DFT results

At the r²SCAN+rVV10 level, SiH3(NMe2) adsorbed on bare Pt(111) (coverage 0.94 per nm², reacted: split into SiC2H6N (on Pt) and 3 × H (on Pt), 3 Si-H bonds opened) shows a shortest Si-Pt bond length between adsorbate and surface of 2.25 Å and a shortest H-Pt bond length between adsorbate and surface of 1.84 Å.